Computed values

| Crystal | Space group | System | Theory | Adsorption energy of CO by RPBE [eV] |
|---|---|---|---|---|
| TaWB | Cmcm | (041) surface, slab: large | RPBE | -1.90 |